Calculated properties

Formula  Theory  Remark  Calculated band gap [eV]  Highest occupied level relative to the bulk valence band maximum [eV]  Lowest empty level relative to the bulk conduction band minimum [eV]
Σ99 (771)[1-10] symmetric tilt grain boundary in diamond-cubic Si  hybrid DFT (HSE06)  from thin grains and few k-points, so it can be tenths of an eV off; a lower structure may exist; may depend on the cell's size  1.01  0.03  -0.10